r²SCAN run on BaIrCuGa (R3m) finished: ρλ along the worst axis = 45.0 ×10⁻¹⁶ Ω m²
r²SCAN run on ScZnAl (P63/mmc) finished: ρλ along the worst axis = 12.3 ×10⁻¹⁶ Ω m², transport spin polarisation = -12 %
r²SCAN run on Ti3Ir (Immm) finished: ρλ along the worst axis = 19.7 ×10⁻¹⁶ Ω m²
r²SCAN run on Y5GaSe4 (I4/m) finished: ρλ along the worst axis = 25.5 ×10⁻¹⁶ Ω m²